Simulation summary

Q: What does r2SCAN give for Te incorporated on the Se sublattice in ordered In₀.₅Al₀.₅Se in I4/mcm (1 out of 16)?
A: The energy of substitution is 0.84 eV.

Task: estimate the PBEsol+DMFT result for MgMnSe₂O₈ in I-4m2.
Answer: maximum long-time d-shell magnetic moment in the paramagnetic phase 4.846 μB and maximum short-time (τ = 0) d-shell moment 4.861 μB